PBEsol predicts that the band of the Hf-Cl stretch of Cl bonded to Hf (mixed with the In-O stretch of O bonded to Hf and two In; the higher in wavenumber of 2 such; one mode per cell) at the reacting site after the step HfCl4 → HfCl3* + Cl* on bare bixbyite In<sub>2</sub>O<sub>3</sub>(111) (1.8 nm² cell) (remark: the product may have lower forms) has a d<sub>avg</sub> of the bonds involved in the stretching mode of 2.311 Å.
PBEsol predicts that the band of the N-H stretch of hydrogen-bonded NH2 bonded to Hf and Si (one mode per cell) at the reacting site after the step N-H* + HfCl4 → N-HfCl3* + HCl on β-Si<sub>3</sub>N<sub>4</sub>(0001) (NH<sub>2</sub>: 6.0 nm⁻², NH: 6.0 nm⁻²) (1.5 nm² cell) (remark: the product may have lower forms) has a d<sub>avg</sub> of the bonds involved in the stretching mode of 1.041 Å.
rev-vdW-DF2 gives the band of the Pt-C stretch of CH3 bonded to Pt (2 modes per cell) at the reacting site after the step Pt(MeCp)Me3 → C9H15Pt* + H* (Pt(MeCp)Me3 dissociates at a C-H bond of the ring's methyl) on Ir(111)-(2×2)-O (fcc hollow, 1/4 ML) (1.0 nm² cell) (remark: the product may have lower forms) a d<sub>avg</sub> of the bonds involved in the stretching mode of 2.062 Å.
r2SCAN+rVV10 predicts that the band of the O-H stretch of OH bonded to Ru and Si (one mode per cell) at the reacting site before the step O-Ru(EtCp)* + N2H4 → O-Ru(NHNH2)* + EtCpH (earlier: Ru(EtCp)(dmpd) binds at O-H and loses dmpd as Hdmpd; dmpd = 2,4-dimethylpentadienyl) on hydroxylated (101) face of α-cristobalite SiO<sub>2</sub> with 4.9 OH nm⁻² present as single silanols (1.6 nm² cell) has a d<sub>avg</sub> of the bonds involved in the stretching mode of 0.963 Å and a Cartesian IFC between the bonded atoms in the bond direction of 48.8 eV/Å².
PBEsol gives the band of the Si-H stretch of SiH bonded to three Si (4 modes per cell) at the reacting site before the step Si-H* + Mo(NtBu)2(NMe2)2 → Si-Mo(NtBu)2(NMe2)* + HNMe2 on Si(100)-(2×1), with one H on each dimer atom (1.2 nm² cell) a d<sub>avg</sub> of the bonds involved in the stretching mode of 1.506 Å.
PBEsol predicts that the band of the C-H stretch of CH3 bonded to C (the higher in wavenumber of 2 such; 2 modes per cell) at the reacting site after the step SiH3(NiPr2) → SiH3* + NiPr2* on Ru(0001) (clean) (1.0 nm² cell) (remark: the product may have lower forms) has a d<sub>avg</sub> of the bonds involved in the stretching mode of 1.104 Å.
r2SCAN+rVV10 predicts that the band of the symmetric Rh-F stretch of F bonded to three Rh (one mode per cell) at the reacting site after the step MoF6 → MoF5* + F* on Rh(111) (clean) (1.0 nm² cell) (remark: the product may have lower forms) has a d<sub>avg</sub> of the bonds involved in the stretching mode of 2.214 Å and a Cartesian IFC between the bonded atoms in the bond direction of 2.8 eV/Å².
PBEsol gives the band of the Si-H stretch of SiH3 bonded to O (the highest in wavenumber of 3 such; one mode per cell) at the reacting site before the step O-SiH3* + H2O → O-SiH2(OH)* + H2 (earlier: SiH3(NiPr2) binds at O-H and loses NiPr2 as HNiPr2) on amorphous InGaZnO<sub>4</sub> with 6.9 OH/nm² (1.2 nm² cell) (remark: one small patch, and a learned potential made the glass) a d<sub>avg</sub> of the bonds involved in the stretching mode of 1.496 Å.
r2SCAN+rVV10 gives the band of the antisymmetric Hf-N stretch of N bonded to two C and Hf (mixed with the rock of CH3 bonded to N; symmetric N-C stretch of CH3 bonded to N; 2 modes per cell) at the reacting site after the step Si-H* + Hf(NMe2)4 → Si-Hf(NMe2)3* + HNMe2 on Si<sub>0.5</sub>Ge<sub>0.5</sub>(100)-(2×1) at 1 ML H coverage (one H on each dimer atom) (1.2 nm² cell) (remark: one random arrangement of the alloy; the product may have lower forms) a d<sub>avg</sub> of the bonds involved in the stretching mode of 2.006 Å, a Cartesian IFC between the bonded atoms in the bond direction of 20.2 eV/Å² and a band composition (share of the assigned motion) of 49 %.
r2SCAN+rVV10 predicts that the band of the Mo-O stretch of O bonded to Mo (one mode per cell) at the reacting site after the step MoO2Cl2 → MoO2Cl* + Cl* on bare rutile SnO<sub>2</sub>(110) (1.3 nm² cell) (remark: the product may have lower forms) has a d<sub>avg</sub> of the bonds involved in the stretching mode of 1.663 Å and a Cartesian IFC between the bonded atoms in the bond direction of 53.4 eV/Å².
r2SCAN+rVV10 gives the band of the antisymmetric Mo-O stretch of O bonded to Mo and Y (2 modes per cell) at the reacting site after the step O-H* + MoO2Cl2 → O-MoO2Cl* + HCl on hydroxylated bixbyite Y2O3(111), with 3.1 bridging OH per nm² (1.9 nm² cell) (remark: the product may have lower forms) a d<sub>avg</sub> of the bonds involved in the stretching mode of 1.732 Å and a Cartesian IFC between the bonded atoms in the bond direction of 40.8 eV/Å².
PBEsol gives the band of the Ge-O stretch of OH bonded to Ge (2 modes per cell) at the reacting site after the step O-H* + HfCl4 → O-HfCl3* + HCl on (2×1)-reconstructed Ge(100) surface with each dimer capped by one OH and one H and all OH on the same side of the row (1.3 nm² cell) (remark: the product may have lower forms) a d<sub>avg</sub> of the bonds involved in the stretching mode of 1.827 Å.